hydroxylated monoclinic HfO2(-111), with 2.3 terminal OH and 2.3 bridging OH per nm², C atom (bonded to 3 H and B; one of 2 alike) of intact adsorbed BMe3, coverage 0.76 per nm² | r2SCAN+rVV10 | shortest bond length C-H: 1.09 Å | longest bond length C-H: 1.10 Å | bond length C-B: 1.61 Å | height above the adsorbate-free surface's top heavy atom: 2.4 Å
(101) facet of SiO₂ in the α-cristobalite phase capped with 4.9 NH₂ per nm², C atom (in C6H18N3Zr; bonded to 3 H and N; one of 6 alike) of the adsorbed product of the step N-H* + Zr(NMe2)4 → N-Zr(NMe2)3* + HNMe2, adsorbed at a surface density of 0.61 × 10¹⁴ per cm² | r2SCAN+rVV10 (remark: one of several forms of this termination; the surface is metastable, as it has a lower form; the product may have lower forms) | shortest bond length C-H: 1.09 Å | longest bond length C-H: 1.10 Å | bond length C-N: 1.44 Å | height above the adsorbate-free surface's top heavy atom: 1.5 Å
bare Cu(111), C atom (bonded to 3 H and N; one of 6 alike) of intact adsorbed SiMe(NMe2)3, coverage 1.14 per nm² | r2SCAN+rVV10 | shortest bond length C-H: 1.09 Å | longest bond length C-H: 1.10 Å | bond length C-N: 1.48 Å | height above the adsorbate-free surface's top heavy atom: 2.9 Å
Si0.5Ge0.5(100)-(2×1), with one Cl on each dimer atom, C atom (bonded to 3 H and N; C-N 1.49 Å; one of 2 alike) of intact adsorbed Hf(NMe2)4, coverage 0.82 per nm² | r2SCAN+rVV10 (remark: one random arrangement of the alloy; at best metastable, as a reacted form is lower) | shortest bond length C-H: 1.09 Å | longest bond length C-H: 1.10 Å | height above the adsorbate-free surface's top heavy atom: 0.5 Å
bare Mo(110) surface, C atom (bonded to 3 H and Si; one of 3 alike) of intact adsorbed SiMe3(OH), adsorbed at a surface density of 0.89 × 10¹⁴ per cm² | r2SCAN+rVV10 | shortest bond length C-H: 1.09 Å | longest bond length C-H: 1.10 Å | bond length C-Si: 1.85 Å | height above the adsorbate-free surface's top heavy atom: 3.7 Å
β-Si₃N₄(0001) carrying 6.0 F nm⁻² and 6.0 NH nm⁻², C atom (in C11H13Hf; bonded to 3 H and Hf) of reacted HfCp2Me2 (split into C11H13FHf (with F from the slab, with no bond to the surface) and CH3 (on Si)), adsorbed at a surface density of 0.67 × 10¹⁴ per cm² | r2SCAN+rVV10 (remark: other products may be lower) | shortest bond length C-H: 1.09 Å | longest bond length C-H: 1.10 Å | bond length C-Hf: 2.24 Å | height above the adsorbate-free surface's top heavy atom: 3.0 Å
hydroxylated monoclinic ZrO₂(1̄11) surface (4.5 bridging OH/nm²), C atom (in C9H17N2O3Zr; bonded to 3 H and N; one of 3 alike) of the adsorbed product of the step O-Zr(C5H5)(NMe2)2* + O3 → O-Zr(C5H5)(NMe2)(NMeCH2-OOOH)* (earlier: ZrCp(NMe2)3 binds at O-H and loses NMe2 as HNMe2), adsorbed at a surface density of 0.75 × 10¹⁴ per cm² | r2SCAN+rVV10 (remark: the product may have lower forms) | shortest bond length C-H: 1.09 Å | longest bond length C-H: 1.10 Å | bond length C-N: 1.47 Å | height above the adsorbate-free surface's top heavy atom: 1.5 Å
clean TiN(100), C atom (bonded to 3 H and O; one of 3 alike) of intact adsorbed Si(nPr)(OMe)3, adsorbed at a surface density of 0.56 × 10¹⁴ per cm² | r2SCAN+rVV10 | shortest bond length C-H: 1.09 Å | longest bond length C-H: 1.10 Å | bond length C-O: 1.41 Å | height above the adsorbate-free surface's top heavy atom: 3.0 Å